Calculated properties

## TaTiSi$_{2}$ in P$\bar{6}$m2, no. 187, titanium-site zirconium (ZrTi), 11.1% Zr
PBEsol results
electronic density of states near the Fermi level (within about 0.4 eV): 0.505 states/eV per atom

## Ga$_{2}$NP in R3m, no. 160, nitrogen-site oxygen (ON), 1 in 7
LDA results
electronic density of states near the Fermi level (within about 0.4 eV): 0.106 states/eV per atom

## NbTiSr$_{2}$O$_{6}$ in P4/mmm, no. 123
PBEsol results
electronic density of states near the Fermi level (within about 0.4 eV): 0.209 states/eV per atom

## TiMoSe$_{2}$Te$_{2}$ in P3m1, no. 156, selenium-site phosphorus (PSe) (next to 3 Ti), 1 in 8
rev-vdW-DF2 results
electronic density of states near the Fermi level (within about 0.4 eV): 0.412 states/eV per atom

## BaPbNb2O6 in Fm-3m, neutral Ba interstitial, 30-atom cell
PBEsol results
electronic density of states near the Fermi level (within about 0.4 eV): 0.333 states/eV per atom

## HfTi$_{2}$CN$_{2}$ in P$\bar{3}$m1, no. 164, neutral carbon-site vacancy (VC), 24-atom cell
PBEsol results
electronic density of states near the Fermi level (within about 0.4 eV): 0.339 states/eV per atom

## Pt$_{2}$ZrSe$_{6}$ in P$\bar{3}$m1, no. 164, selenium-site phosphorus (PSe) (site 2 of 3), 1 in 24
GFN1-xTB (tight binding) results
electronic density of states near the Fermi level (within about 0.4 eV): 0.570 states/eV per atom

## BiCu in P6$_{3}$/mmc, no. 194, bismuth-site magnesium (MgBi), 1 in 16
PBE results
remark: doubtful: the average over energy may be far from the value at the Fermi level itself, and can even change the other way
electronic density of states near the Fermi level (within about 0.4 eV): 0.370 states/eV per atom

## HfTaTe4 in P2/m
r2SCAN+rVV10 results
electronic density of states near the Fermi level (within about 0.4 eV): 0.449 states/eV per atom

## orthorhombic MoGe$_{2}$
optB86b-vdW results
electronic density of states near the Fermi level (within about 0.4 eV): 0.144 states/eV per atom

## Nb4RuAlC2 in P-3m1, B substituting for C (site 1 of 3), 8.33% B
PBE results
electronic density of states near the Fermi level (within about 0.4 eV): 0.504 states/eV per atom

## Sn$_{4}$Cu$_{3}$Au in Cmce, no. 64
PW91 results
remark: doubtful
electronic density of states near the Fermi level (within about 0.4 eV): 0.304 states/eV per atom